{"formula": "thermal ALD of Mo on Mo(110) from Mo(PhEt)2, then H2O2", "case": "doses: 10 Pa for 2 s then 100 Pa for 10 s, with 5 s purges, PhEt: ethylbenzene", "xc": "a mean-field microkinetic model on optB88-vdW//rev-vdW-DF2 (worse than guessing on published processes)", "remark": "this model missed its lab check; the model has no sink for the precursor's carbon, so any that stays limits growth; saturation is unsure, as dense layers rebuild the surface; no growth of Mo, with solid MoO2 favoured; that may be false, as this functional puts deposition too far uphill", "net Mo atom uptake per ALD cycle at 100 °C [atoms/nm²]": 0.00}